DFT results

formula, space group, method, calculated bandgap energy [eV]
ordered Ta₂.₅Nb₀.₅Sb, P-4m2, DFT (r2SCAN), 0.00